{"compound": "gaseous H2SO4", "system": "name: sulfuric acid", "method": "PBE0-D3(BJ)//ωB97X-D3(BJ)", "remark": "not checked against measurements", "electron affinity (adiabatic, anion in loosely held pieces) [eV]": 1.85, "E(neutral) − E(anion) at the optimised anion geometry (weakly bound fragments) [eV]": 4.17}
{"compound": "3-atom W cluster on bare WC(0001), ending in W", "system": "best structure from the search, no reaction with the substrate", "method": "RPBE", "remark": "the same calculation in r2SCAN+rVV10 missed its lab check", "energy per atom to break the cluster up completely into isolated adatoms on the surface [eV]": 0.35, "ΔE for detaching one adatom to infinite separation on the surface [eV]": 0.65, "energy per metal atom referenced to the bulk phase of the metal [eV]": 1.65, "energy released per atom on forming the adsorbed cluster from free gas-phase atoms (positive if exothermic) [eV]": 6.00}
{"compound": "B20 CoSi", "space_group": "P2₁3", "system": "silicon vacancy (VSi)", "method": "RPBE", "remark": "not checked against measurements", "defect relaxation volume [Å3]": -2.0, "change in total magnetic moment due to the defect [Bohr magnetons]": 0.0, "rate of change of formation energy with (001) in-plane biaxial tensile strain [meV/%]": 32, "strain derivative of the defect formation energy under uniaxial tension along [100] [meV/%]": 11}
{"compound": "Pt", "space_group": "Fm-3m", "system": "O migration by the interstitial mechanism, at the highest saddle for diffusion in three dimensions, O next to 4 Pt", "method": "DFT-r2SCAN", "remark": "run without spin, though r2SCAN would give the crystal moments", "minimum O-Pt distance [Å]": 1.96, "shortest distance from O to any Pt site of the undistorted host lattice [Å]": 1.57, "O hop length [Å]": 1.97}
{"compound": "gaseous ZrCl2(NEt2)", "system": "name: dichloro(diethylamido)zirconium", "method": "ωB97M-V//ωB97X-D3(BJ)", "cation relaxation energy (E_rearranged − E_neutral geometry) [eV]": -0.36, "energy of the optimised anion relative to the vertically formed anion [eV]": -0.09}
{"compound": "non-crystalline HfO₂ with 6.7 surface OH groups per square nanometer", "system": "H2O adsorbed on a full inhibitor layer of ethanol (bound by EtOH + OH* → C2H5O* + H2O; 5.9 per nm²), surface cell area 1.19 nm², p = 10 Pa", "method": "transition-state theory on rev-vdW-DF2//r2SCAN+rVV10", "remark": "r2SCAN+rVV10 missed its lab check on layers' densities and losses; one patch of a glass that a learned potential made; the reference surface relaxed to a lower form", "log10 of the equilibrium fractional coverage by the intact molecule at 250 °C, ignoring reactions": -3.5}
{"compound": "SiO₂/Si(001) stack (structure 3)", "system": "Si atom (bonded to 1 N at 1.82 Å and 3 Si at 2.37 to 2.42 Å; bonded to the added N; 2.0 Å into the Si from the interface) at a Si dangling bond (backed by three Si, a centre of the Pb family) with N in place of the Si (charge 0; 1.1 Å into the Si from the interface) in a stack", "method": "r2SCAN ΔSCF on HSE06 geometries", "remark": "atoms' shifts narrowly missed their lab check; one small model of the interface; the frozen core made Si's shifts 12% too large in test molecules", "ΔE_B(Si 2p) relative to the same atom in the defect-free system [eV]": 0.97}
{"compound": "non-crystalline In-Zn oxide of metal composition In:Zn = 1:3", "system": "Zn atom (neighbours O at 2.00, 2.01 and 2.02 Å; H at 1.67 Å; nearest metal Zn at 2.80 Å; 1.67 Å from the defect) at interstitial H (charge -1; as H on metal; nearest metals Zn at 1.7 Å, Zn at 1.7 Å, Zn at 2.5 Å, Zn at 2.7 Å and Zn at 2.8 Å)", "method": "HSE06 on r2SCAN geometries", "remark": "such values missed their lab check; a learned potential made the glass; usually not the lowest form at this charge", "zinc-67 quadrupolar coupling C_Q [MHz]": -16.8, "EFG tensor asymmetry": 0.47}